* Al8Au3Ga (space group Pm-3m): r²SCAN, harmonic lowest Γ-point optical phonon frequency (r2SCAN, negative if imaginary) 88 cm-1, highest optical phonon frequency at the Gamma point calculated with r2SCAN without LO/TO splitting 356 cm-1, lowest cell-doubling phonon frequency (r2SCAN, negative if imaginary) 43 cm-1, r2SCAN most negative phonon frequency (0 if no imaginary modes) 0 cm-1, phonon cutoff frequency from r2SCAN 356 cm-1, average phonon frequency ⟨ω⟩ calculated with r2SCAN 210 cm-1
* Ca23CsO32TaZr3 (space group Fmm2): r²SCAN, harmonic lowest Γ-point optical phonon frequency (r2SCAN, negative if imaginary) -18 cm-1, highest optical phonon frequency at the Gamma point calculated with r2SCAN without LO/TO splitting 705 cm-1, lowest cell-doubling phonon frequency (r2SCAN, negative if imaginary) -14 cm-1, r2SCAN most negative phonon frequency (0 if no imaginary modes) -18 cm-1, phonon cutoff frequency from r2SCAN 705 cm-1
* Ba2Y2Sc6In4O3 (space group I4/mmm): r²SCAN+rVV10, harmonic lowest Γ-point optical phonon frequency (r2SCAN, negative if imaginary) 42 cm-1, highest optical phonon frequency at the Gamma point calculated with r2SCAN without LO/TO splitting 471 cm-1, lowest cell-doubling phonon frequency (r2SCAN, negative if imaginary) 16 cm-1, r2SCAN most negative phonon frequency (0 if no imaginary modes) 0 cm-1, phonon cutoff frequency from r2SCAN 471 cm-1, average phonon frequency ⟨ω⟩ calculated with r2SCAN 181 cm-1
* MgNSbTh (space group P4/nmm): r²SCAN, harmonic lowest Γ-point optical phonon frequency (r2SCAN, negative if imaginary) 49 cm-1, highest optical phonon frequency at the Gamma point calculated with r2SCAN without LO/TO splitting 488 cm-1, lowest cell-doubling phonon frequency (r2SCAN, negative if imaginary) 26 cm-1, r2SCAN most negative phonon frequency (0 if no imaginary modes) 0 cm-1, phonon cutoff frequency from r2SCAN 602 cm-1, average phonon frequency ⟨ω⟩ calculated with r2SCAN 220 cm-1
* HfN2Sr (space group P4/nmm): r²SCAN, harmonic lowest Γ-point optical phonon frequency (r2SCAN, negative if imaginary) 78 cm-1, highest optical phonon frequency at the Gamma point calculated with r2SCAN without LO/TO splitting 744 cm-1, lowest cell-doubling phonon frequency (r2SCAN, negative if imaginary) 46 cm-1, r2SCAN most negative phonon frequency (0 if no imaginary modes) 0 cm-1, phonon cutoff frequency from r2SCAN 791 cm-1, average phonon frequency ⟨ω⟩ calculated with r2SCAN 302 cm-1
* C2Hf2LaN2Nb (space group R-3m): r²SCAN, harmonic lowest Γ-point optical phonon frequency (r2SCAN, negative if imaginary) 86 cm-1, highest optical phonon frequency at the Gamma point calculated with r2SCAN without LO/TO splitting 673 cm-1, lowest cell-doubling phonon frequency (r2SCAN, negative if imaginary) 51 cm-1, r2SCAN most negative phonon frequency (0 if no imaginary modes) 0 cm-1, phonon cutoff frequency from r2SCAN 673 cm-1, average phonon frequency ⟨ω⟩ calculated with r2SCAN 333 cm-1
* B5Ba10CuN12 (space group C2/m): r²SCAN+rVV10, harmonic lowest Γ-point optical phonon frequency (r2SCAN, negative if imaginary) 10 cm-1, highest optical phonon frequency at the Gamma point calculated with r2SCAN without LO/TO splitting 1724 cm-1, r2SCAN most negative phonon frequency (0 if no imaginary modes) 0 cm-1, phonon cutoff frequency from r2SCAN 1731 cm-1, average phonon frequency ⟨ω⟩ calculated with r2SCAN 353 cm-1, edge wavenumber ratio ν_high/ν_low for the first gap in the r2SCAN lattice vibration spectrum (1 in the absence of a gap) 1.58
* AlAs2Cu5KNi (space group R3m): r²SCAN, harmonic lowest Γ-point optical phonon frequency (r2SCAN, negative if imaginary) 55 cm-1, highest optical phonon frequency at the Gamma point calculated with r2SCAN without LO/TO splitting 312 cm-1, lowest cell-doubling phonon frequency (r2SCAN, negative if imaginary) -13 cm-1, r2SCAN most negative phonon frequency (0 if no imaginary modes) -13 cm-1, phonon cutoff frequency from r2SCAN 319 cm-1